First-principles data

Compound, Space group, Theory, Result
La4Sb2PTe, P2/m, r2SCAN+rVV10, "band centre from the Fermi level (filled shells, Te 5p) -3.78 eV"
La4BiSb2Te, P2/m, r2SCAN+rVV10, "band centre from the Fermi level (filled shells, Te 5s) -11.96 eV; electrons per atom (filled shells, Te 5p) 4.5; band centre from the Fermi level (filled shells, Te 5p) -3.72 eV"
Cs2Pu3Se6, C2/m, r2SCAN+rVV10, "band centre from the Fermi level (filled shells, Se 4p) -2.37 eV"
Rb4Np3S10, I4/mmm, r2SCAN+rVV10, "band centre from the Fermi level (filled shells, S 3p) -2.12 eV"
Sn7Te10, R-3m, r2SCAN+rVV10, "band centre from the Fermi level (filled shells, Te 5p) -2.77 eV"
AgIn3Sn2S8, R3m, r²SCAN, "band centre from the Fermi level (filled shells, Sn 5s) -7.04 eV; electrons per atom (filled shells, Sn 5p) 1.8; electrons per atom (filled shells, S 3p) 4.7; band centre from the Fermi level (filled shells, S 3p) -3.58 eV"
Ca2Rh4InSb3, P-4m2, r²SCAN, "band centre from the Fermi level (filled shells, Sb 5s) -10.28 eV; electrons per atom (filled shells, Sb 5p) 3.5; band centre from the Fermi level (filled shells, Sb 5p) -3.88 eV"
Hf4InC2Bi, P-6m2, r²SCAN, "band centre from the Fermi level (filled shells, C 2p) -3.93 eV; electrons per atom (filled shells, Bi 6s) 1.7; band centre from the Fermi level (filled shells, Bi 6s) -11.93 eV; electrons per atom (filled shells, Bi 6p) 3.4; band centre from the Fermi level (filled shells, Bi 6p) -3.94 eV"